Q: What does DFT (r2SCAN) give for Na3AlS3O12 (space group R-3, no. 148)?
A: The energy above hull is 0.0 meV/atom, the cohesive energy is 4.62 eV/atom and the density is 2.81 g/cm³.

Q: What does hybrid DFT (HSE06) give for CoAlW2O8 (space group P-1)?
A: The calculated least direct gap is 1.05 eV.

Task: estimate the hybrid DFT (HSE06) result for ReRb2I2Cl4 (space group C2/m, no. 12).
Answer: calculated band gap 2.8 eV

Task: estimate the DFT (r2SCAN) result for Tl2Li2SeS3 (space group C2, no. 5).
Answer: hole mass (at 18° from a) 0.45 m_e, hole mass (along b) 1.1 m_e and hole mass (at 18° from the normal to the ab plane) 3.2 m_e

Task: estimate the DFT (r2SCAN) result for La12MgNi5 (space group Immm).
Answer: formation energy -0.2 eV per atom

Q: What does DFT (r2SCAN) give for Mo8Ta3 (space group C2/m, no. 12)?
A: The bulk modulus is 256 GPa.

Task: estimate the DFT (r2SCAN) result for AlAgPdMg (space group F-43m, no. 216) (remark: metallic, and in good metals electrons carry most of the heat).
Answer: bulk over shear modulus 2.58, longitudinal sound speed 4.97 km/s, transverse sound speed 2.51 km/s, mean sound speed 2.81 km/s, Debye temperature 334 K and minimum lattice thermal conductivity 0.88 W/(m K)

Q: What does DFT (r2SCAN) give for Na3Sc2TcO6 (space group C2/m)?
A: The hole mass (along b) is 4.5 m_e and the hole mass (at 6° from the normal to the bc plane) is 25 m_e.

Q: What does DFT (r2SCAN) give for Al5Si (space group Cmmm)?
A: The interband ε2 (3 eV) is 8.9 and the interband ε2 (5 eV) is 1.7.

Task: estimate the DFT (r2SCAN) result for IrRhSr2 (space group Amm2, no. 38).
Answer: interband ε2 (3 eV) 10 and interband ε2 (5 eV) 6.1

Task: estimate the r²SCAN shifted to the HSE06 gap result for 4H-zinc(II) sulfide.
Answer: refractive index at long wavelengths 2.28, electronic permittivity 5.20, refractive index at 589 nm 2.37, birefringence at long wavelengths 0.009, birefringence at 589 nm 0.010 and Abbe number 20
Experimentally, ZnS (phase not stated) has a refractive index of 2.356 (Ag-activated) and an electronic permittivity of 5.13 (square of refractive index). Experimentally, ZnS (wurtzite, P63mc) has a size of the birefringence of 0.02.

Task: estimate the r²SCAN with spin–orbit coupling result for Ba3P3N7 (space group P2/c, no. 13).
Answer: valence spin splitting 0.00 meV, valence spin splitting coefficient α 0.00 eV Å, conduction spin splitting 0.00 meV and conduction spin splitting coefficient α 0.00 eV Å